CaF2 (Fm-3m), interstitial W; DD-RSH-CAM (remark: a lower state may be missing; a further charge may be stable; the carriers may be the host's own; a charge may not be stable; this method missed its lab check); highest stable charge state: 6 e
interstitial vanadium inside the layer in free-standing monolayer 2H-MoSe2; HSE06 hybrid DFT (remark: a charge is only barely stable); most positive stable charge state: 1 e; lowest thermodynamically stable charge state: -1 e
BN (F-43m), interstitial H; DD-RSH-CAM (remark: a further charge may be stable; not checked against measurements); highest stable charge state: 1 e; lowest stable defect charge state: -1 e
ordered In0.125Al0.875N (Cm), C at the In position (CIn), an ordered alloy; DD-RSH-CAM (remark: this method missed its lab check); highest stable charge state: 1 e; lowest stable defect charge state: -1 e
SeZn, As at an interstitial site (As_i); r²SCAN with HSE06 band edges (remark: a lower state may be missing; the guest may have taken a host atom's site; a charge may not be stable; a further charge may be stable); highest stable charge state: 3 e
rutile SnO2 (P42/mnm), Pd on Sn's site; DD-RSH-CAM (remark: the carriers may be the host's own; a charge may not be stable); highest stable charge state: 2 e
GaN, Hf at the Ga position (HfGa); DD-RSH-CAM (remark: a further charge may be stable; this method missed its lab check); highest stable charge state: 1 e; lowest stable defect charge state: 0.00 e
2H-S2W (P63/mmc), K at the W position (KW); DD-RSH-CAM; highest stable charge state: 0.00 e
AsIn, Sn at the As position (SnAs); DD-RSH-CAM (remark: this method missed its lab check); highest stable charge state: 1 e
O4SnZn2 (P4122), Br at the O position (BrO), on the 8d site with 3 Zn + 1 Sn neighbours at a mean 2.04 Å; DD-RSH-CAM (remark: a further charge may be stable; this method missed its lab check); highest stable charge state: 1 e; lowest stable defect charge state: 0.00 e
orthorhombic Sb2Se3 (Pnma), As on Sb's site, on the 4c site with 5 Se neighbours at a mean 2.84 Å; r²SCAN+rVV10 with HSE06 band edges (remark: a charge may not be stable; a further charge may be stable); highest stable charge state: 2 e; lowest stable defect charge state: -2 e
substitutional defect Cu_W in an unsupported 2H-WSe2 sheet one monolayer thick; HSE06 hybrid DFT; most positive stable charge state: 1 e; lowest thermodynamically stable charge state: -1 e
alpha-Ga2O3 (R-3c), Bi on Ga's site; DD-RSH-CAM (remark: a further charge may be stable); highest stable charge state: 2 e; lowest stable defect charge state: 0.00 e
hawleyite (CdS), Hf at the Cd position (HfCd); HSE06 hybrid DFT (remark: a further charge may be stable); highest stable charge state: 2 e; lowest stable defect charge state: 0.00 e
ordered In0.75Al0.25As (P-43m), Sn at the In position (SnIn), an ordered alloy; HSE06 hybrid DFT (remark: this method missed its lab check); highest stable charge state: 1 e; lowest stable defect charge state: 0.00 e
ordered Hf0.5Zr0.5O2 (P-1), In at the Zr position (InZr), an ordered alloy; HSE06 hybrid DFT (remark: not checked against measurements); highest stable charge state: 2 e; lowest stable defect charge state: -1 e
diamond (C), Re on a lattice site (ReC); HSE06 hybrid DFT; highest stable charge state: 1 e; lowest stable defect charge state: -1 e
alpha-As2Se3, N at the Se position (NSe), on the 4e site with 2 As neighbours at a mean 2.41 Å; r²SCAN+rVV10 with HSE06 band edges (remark: a further charge may be stable; this method missed its lab check); highest stable charge state: 1 e; lowest stable defect charge state: -1 e
Aurivillius-phase Bi2O9SrTa2 (Cmc21), In at the Sr position (InSr); DD-RSH-CAM (remark: this method missed its lab check); highest stable charge state: 1 e; lowest stable defect charge state: -1 e
4H-CSi, Al at the Si position (AlSi), on the 2b site with 4 C neighbours at a mean 1.89 Å; HSE06 hybrid DFT (remark: a further charge may be stable; not checked against measurements); highest stable charge state: 0.00 e; lowest stable defect charge state: -1 e
HfO2 (Pca21), Ti at the Hf position (TiHf); r²SCAN with HSE06 band edges (remark: the carriers may be the host's own; a charge may not be stable; this method missed its lab check); highest stable charge state: 2 e
GaSb, Fe at the Ga position (FeGa); HSE06 hybrid DFT (remark: a further charge may be stable; this method missed its lab check); highest stable charge state: 0.00 e; lowest stable defect charge state: -1 e
rutile O2Ti (P42/mnm), H at the O position (HO); DD-RSH-CAM (remark: a further charge may be stable; this method missed its lab check); highest stable charge state: 1 e; lowest stable defect charge state: 0.00 e
ZnInGaO4 (R3m), Er on In's site; DD-RSH-CAM (remark: the carriers may be the host's own; a charge may not be stable); highest stable charge state: 2 e
B-O5Ta2, Ru at the Ta position (RuTa); DD-RSH-CAM (remark: a further charge may be stable); highest stable charge state: 3 e; lowest stable defect charge state: -3 e
Al2MgO4 spinel, Hf at the Al position (HfAl); DD-RSH-CAM (remark: a lower state may be missing; a further charge may be stable; this method missed its lab check); highest stable charge state: 1 e
trigonal Te (P3121), interstitial Ta; DD-RSH-CAM (remark: a lower state may be missing; a charge may not be stable; this method missed its lab check); highest stable charge state: 3 e; lowest stable defect charge state: -1 e
α-quartz O2Si (P3221), S at the O position (SO); r²SCAN with HSE06 band edges; highest stable charge state: 1 e
polar orthorhombic O2Zr, F at the O position (FO), on the 4a site with 3 Zr + 1 O neighbours at a mean 2.23 Å; r²SCAN with HSE06 band edges (remark: a further charge may be stable; this method missed its lab check); highest stable charge state: 1 e; lowest stable defect charge state: 0.00 e
Mn on Hf's site in free-standing monolayer 1T-HfS2; dielectric-dependent range-separated hybrid r²SCAN; most positive stable charge state: 2 e; lowest thermodynamically stable charge state: -2 e
TeZn, Ni at the Zn position (NiZn); HSE06 hybrid DFT (remark: this method missed its lab check); highest stable charge state: 0.00 e; lowest stable defect charge state: -1 e
InP, Mo at the In position (MoIn); DD-RSH-CAM; highest stable charge state: 1 e; lowest stable defect charge state: 0.00 e